Computed values

We ran r2SCAN+rVV10 on Co2Se (space group Cmcm) and found that its magnetization M is 0.99 μB per atom.